Simulation summary

[DFT (r2SCAN)] Sr6HfO8 in Fm-3m: cell volume per atom = 17 Å^3/atom
[DFT (r2SCAN)] Mn15TcN16 in Im-3m: bulk elastic modulus = 216 GPa
[DFT (r2SCAN)] Zn3Be13O16 in I-43m: cell volume per atom = 8 Å^3/atom
[r2SCAN+rVV10] Cs4Te3Se in Pbam: bulk elastic modulus = 16 GPa
[r2SCAN+rVV10] CsNb4Si4Sb4 in Cmmm: cell volume per atom = 25 Å^3/atom
[hybrid DFT (HSE06)] Ge12Si5 in Fd-3m: heat of formation = 0.0 eV atom⁻¹
[r2SCAN+rVV10] Sr2BeSb2 in I-42d: mass density = 4.86 g cm⁻³, energy above the convex hull of competing phases = 31 meV atom⁻¹, cohesive energy (E_coh) = 3.56 eV atom⁻¹
[DFT (PBEsol)] Mg12Hf11CrB47C in Cm: mass density = 6.81 g cm⁻³, energy above the convex hull of competing phases = 50 meV atom⁻¹, electronic DOS g(EF) = 0.15 per eV per atom
[DFT (r2SCAN)] Hg12Zn5RhO18 in Cm: heat of formation = -0.6 eV atom⁻¹
[DFT (r2SCAN)] TiPd8 in I4/mmm: heat of formation = -0.4 eV atom⁻¹
[DFT (r2SCAN)] ScGa2O2 in R-3m: mass density = 4.76 g cm⁻³, energy above the convex hull of competing phases = 197 meV atom⁻¹, cohesive energy (E_coh) = 5.16 eV atom⁻¹, electronic DOS g(EF) = 0.16 per eV per atom
[hybrid DFT (HSE06)] K2Ra2BaO4 in Cm: calculated VBM–CBM gap = 2.3 eV
[the study of doping limits (r2SCAN+rVV10, against HSE06's band edges)] luzonite-type In3GaAs4 in P-43m: p-type doping limit relative to the valence band maximum = -0.59 eV, upper limit of the Fermi level under n-type doping, measured down from the CBM = -0.96 eV
[DFT (r2SCAN)] ZrRuTe(110) in F-43m: surface energy per unit area = 1.4 J/m2
[DFT (r2SCAN)] Pd2PTe3 in P-3m1: magnetization M = 0.0 μB/atom
[RPBE] ScTi2GeN2(10-14) in R-3m: E_ads(H) from RPBE = 0.18 eV
[DFT (r2SCAN)] CaY2O4 in Pnma: bulk elastic modulus = 104 GPa
[DFT (r2SCAN)] TaCo4Ga3 in Pmmn: cell volume per atom = 12 Å^3/atom
[hybrid DFT (HSE06)] YbSiO3 in C2/c: calculated smallest direct band-gap energy Eg,dir = 1.63 eV
[DFT (r2SCAN)] PbMg8Si7F48 in P1, (011) surface (remark: may be polar): surface energy per unit area = 0.4 J/m2
[DFT (PBEsol)] BaMgPd(001) in P4/nmm: work function φ = 2.2 eV
[DFT (r2SCAN)] YNi3 in I-42d: calculated VBM–CBM gap = 0.0 eV
[HSEsol] Hg10Zn6BeTcO18 in P1: calculated smallest direct band-gap energy Eg,dir = 2.31 eV, mass density = 8.24 g cm⁻³, energy above the convex hull of competing phases = 207 meV atom⁻¹
[DFT (PBEsol)] TaNbRe2 in Fm-3m: cell volume per atom = 16 Å^3/atom